compound, theory, remark, result
lone Mg atom on a free-standing graphene membrane with a 21.8° tilt grain boundary consisting of pentagons and heptagons, rev-vdW-DF2 on r2SCAN+rVV10 geometries, the same calculation in r2SCAN+rVV10 missed its lab check, "binding energy (at its deepest site, against the free atom, positive if bound) -0.21 eV; energy relative to the free atom (at the transition state for passing through) 6.28 eV; energy relative to an adatom on the pristine sheet (at its deepest site) 0.36 eV; energy relative to an adatom on the pristine sheet (at the transition state for passing through) 6.43 eV"
HN(CH3)2* on Si-terminated NiSi2(111), detailed balance with unit sticking on rev-vdW-DF2, this method missed its lab check on binding energies, log10 of the desorption rate constant in s⁻¹ (200 °C) 5.7; log10 of the desorption rate constant in s⁻¹ (300 °C) 7.6; log10 of the desorption rate constant in s⁻¹ (400 °C) 8.9